We ran DFT (PBEsol) on the (100) surface of Na4InBr5 (I4/m) (9.6 Å film) and found that its ionization energy is 4.8 eV.
We ran HISS on the FrRbMnF$_{6}$(110) surface (F-43m, No. 216) (6.3 Å thick film) and found that its ionization energy is 10.2 eV.
When the (010) surface of MgCd2S3 (Cmc21) (3.5 Å film) is calculated with DFT (r2SCAN), the ionization energy is 6.2 eV.
We ran r2SCAN+SOC on the BaZnP(100) surface (C2/m, No. 12) (11.4 Å thick film) and found that its ionization energy is 3.1 eV.
When a sheet of WO2Cl2 is calculated with hybrid DFT (HSE06), the ionization energy is 9.0 eV.
We ran DFT (r2SCAN) on an atomically thin sheet of HfTeSe$_{4}$ (C2/m, No. 12) (2L) and found that its ionization energy is 5.7 eV.
When a (010) film of SiS2 (about 12 Å thick, with Te for the outermost S) is calculated with hybrid DFT (HSE06), the ionization energy is 6.3 eV.
We ran vdW-DF2 on the (100) surface of InAl2NP2 (Imm2) (7.5 Å film) and found that its ionization energy is 5.7 eV.